Computed values

α-cristobalite SiO2(101) surface with 4.9 single silanol groups per nm², band of the O-H stretch of weakly hydrogen-bonded OH bonded to Si (the higher in wavenumber of 2 such; one mode per cell) at the reacting site before the step Mg-O-H* + Hf(NMe2)4 → Mg-O-Hf(NMe2)3* + HNMe2 (earlier: MgCp2 binds at O-H and loses Cp as CpH, then H2O replaces the grafted group's Cp with OH, releasing CpH), 1.6 nm² per periodic cell; r2SCAN+rVV10 (remark: such values missed their lab check in r2SCAN+rVV10; other bonds also changed, which the equation doesn't show); harmonic vibrational frequency: 3689 cm-1; harmonic frequency with H replaced by D: 2687 cm-1